First-principles data

Crystal, Space group, Case, Method, Remark, Result
AlCdIrSn, Cmc2_1, -, vdW-DF-C09, -, calculated E_gap 0.00 eV
Ag2BaY, P4/mmm, -, PET-OMAD-S (machine-learned potential), -, cell volume per atom 27.0 Å^3/atom
Nb2S8SnTi, Cm, "atomically thin sheet, 2 layers", r²SCAN+D3(BJ), -, cleaving energy 0.43 J/m2
YCuO3, Pbcm, "(010) surface, 18.2 Å film", SCAN+rVV10, doubtful: it includes the strain energy of another functional's geometry, surface formation energy 1.37 J/m2
ordered Sc0.25In0.25Al0.5N, P3m1, "carbon substitutional on nitrogen (C_{N}) (site 1 of 8), 1 in 32", r2SCAN, -, substitution energy 3.67 eV
CoIr, I4_1/amd, "neutral cobalt vacancy (V_{Co}), 36-atom cell", PBEsol+DMFT, -, long-time d-shell moment in the paramagnet (maximum over sites) 0.423 μ_B; largest instantaneous d-electron local moment 1.538 μ_B
AsGa7P6, R3, "antimony substitutional on phosphorus (Sb_{P}) (site 1 of 2), 1 in 12", M06, -, calculated width of the largest electronic gap close to E_F 2.426 eV; calculated gap between the highest occupied and lowest unoccupied levels 2.426 eV
NTiZr, C2/m, -, PBEsol, -, cell volume per atom 14.0 Å^3/atom
iridium monoboride, P4/nmm, "(100) face, 12.8 Å film", HISS, doubtful: it includes the strain energy of another functional's geometry, surface formation energy 2.72 J/m2
Ag8Cu, P-31m, -, PBEsol, -, lowest zone-center optical phonon frequency (negative if imaginary) 64.02 cm-1
ordered BaSn0.5Si0.25Ge2.25, Cm, -, PBEsol, -, ΔE_f -0.39 eV per atom
delafossite CoO2Pt, -, "lutetium substitutional on platinum (Lu_{Pt}), 1 in 7", r2SCAN, -, substitution energy -4.18 eV
ordered Rb0.5K0.5IO3, Pm, "neutral oxygen vacancy (V_{O}) (3-fold site), 30-atom cell, from the pure elements", MACE-MPA-0 (machine-learned potential), -, formation energy E_f 1.66 eV
Co2Ni3, I4/mmm, "(110) face, 3.4 Å film", HSE06, -, calculated E_gap 0.00 eV
lutetium(III) telluride, Fddd, "(001) face, 6.3 Å film", SOGGA, -, VBM depth below vacuum 4.77 eV
ORuZr3, Cmcm, "(110) face, 9.4 Å film", HSE12, -, work function Φ 3.26 eV
TaNb8, Immm, -, mBEEF, -, mean density of states in a window of roughly ±0.4 eV centred on E_F 1.371 states/eV per atom
ordered Mg0.5Cd0.5S0.5Se0.5, Cm, "(010) face, 4.2 Å film", HSE06, -, calculated E_gap 3.66 eV
Au4Fe, -, "thin (101)-oriented layer, about 8 Å thick ({551} on the underlying cubic axes), with Cu for the outermost Au", r2SCAN, -, work function Φ 4.76 eV
In2O3Ti, Pnma, "(100) face, 6.0 Å film", vdW-DF-cx, -, calculated direct band gap 2.344 eV
N5Nb7Ta, Amm2, -, r²SCAN+SOC, -, mean density of states in a window of roughly ±0.4 eV centred on E_F 0.508 states/eV per atom
Ga3MgPt3, R-3, "(0001) face, 11.5 Å film", r2SCAN, doubtful, mean density of states in a window of roughly ±0.2 eV centred on E_F 0.295 states/eV per atom
AlCuIrPt, F-43m, "neutral iridium vacancy (V_{Ir}), 32-atom cell, from the pure elements", HSE06, doubtful: it includes the strain energy of another functional's geometry, formation energy E_f 0.69 eV
BiBrSr4Te2, I4/mmm, "(100) face, 13.2 Å film", r2SCAN, -, VBM depth below vacuum 3.78 eV
PdPt3Se5Te3, R3, -, PBEsol+DMFT, -, long-time d-shell moment in the paramagnet (maximum over sites) 0.038 μ_B; largest instantaneous d-electron local moment 0.770 μ_B
MoSeTe, Pnnm, "sheet, 3 layers", HSE06+D3, -, VBM depth below vacuum 5.28 eV
CdZn4SeTe4, Imm2, "(100) surface, 8.6 Å film", BEEF-vdW, -, CBM depth below vacuum 3.92 eV
AuOP2Y2, C2/m, "chlorine substitutional on oxygen (Cl_{O}), 1 in 6", r2SCAN, -, mean density of states in a window of roughly ±0.4 eV centred on E_F 0.153 states/eV per atom
AlPt5Sn, P4/mmm, "neutral antisite aluminum on the tin sublattice (Al_{Sn}), 28-atom cell, from the pure elements", r2SCAN, -, formation energy E_f -1.11 eV
AgMg6Pt2, P-3m1, "(10-11) face, 14.4 Å film", HSE06, -, mean density of states in a window of roughly ±0.2 eV centred on E_F 0.358 states/eV per atom
Be3CdTe6Zn2, P3m1, -, r2SCAN, -, lattice parameter along the a axis 8.379 Å; lattice parameter c 21.00 Å
BeCdHgTe3, Cm, -, PET-MAD-S 1.6 (machine-learned potential), without LO-TO splitting, highest optical phonon frequency at Γ 426 cm-1